Crystal & Case & Method & Remark & C 1s binding energy shift relative to C bonded to 3 H and Al in gas-phase AlMe2Cl [eV] & Initial-state part of the C 1s shift (relative to C bonded to 3 H and Al in gaseous AlMe2Cl) [eV] & Final-state (screening) part of the C 1s shift (relative to C bonded to 3 H and Al in gaseous AlMe2Cl) [eV] \\
\hline
dried non-crystalline SiO$_{2}$ with strained, surface-exposed Si and free OH at an areal density of 1.4 nm⁻² & C atom (bonded to 3 H and Al; one of 2 alike) of intact adsorbed AlMe2Cl, coverage 0.69 per nm² & r2SCAN ΔSCF on r2SCAN+rVV10 geometries & not checked against measurements; one small patch, and a learned potential made the glass; the surface is metastable, as it has a lower form; at best metastable, as a reacted form is lower & -0.50 & 0.14 & -0.64 \\